(110)-oriented Fe$_{2}$CoNi surface (No. 123), 4.0 Å film
functional: BLYP
remark: doubtful: the cells may differ in a second way, such as a distortion that only some of them made, so their differences needn't come from the stated change
density of states within about 0.2 eV of the Fermi energy: 0.795 states/eV per atom
spin polarisation near the Fermi level: -59.55 %
largest local magnetic moment (spin contribution): 2.903 μ_B